DFT results

WTe2, sheet, +1.6% uniaxial strain in its plane, at right angles to a shortest lattice vector, other dimensions held by DFT-PBE (remark: without LO-TO splitting) => ω_max(Γ) 235 1/cm
Ru2PtNiSi4 (Pm, No. 6) by DFT-PBE => mean distance between the Si site and its first-shell neighbors 2.495 Å
α-Ge3N4, +2% strain applied along the [0001] axis by HSE06@PBE => calculated lowest direct band-gap energy E_dir 3.417 eV
rock salt CaS, -1% strain applied along the [001] axis by WC => calculated lowest direct band-gap energy E_dir 3.169 eV [experiment: unstrained CaS (Fm-3m): smallest direct gap 5.3 eV]